When the reaction AlH2(Cp)* → AlH2* + (Cp)* on Al/Ru-terminated RuAl(110) is calculated with harmonic transition-state theory on rev-vdW-DF2 (remark: this method missed its lab check on barriers; an adsorbate's ring lies on the surface, and has nearly left its metal; only an estimate, as no saddle converged; further bonds break past the saddle), the log10 of the forward rate constant in s⁻¹ at 200 °C is 6.5, the log10 of the forward rate constant in s⁻¹ at 300 °C is 7.8 and the log10 of the forward rate constant in s⁻¹ at 400 °C is 8.8.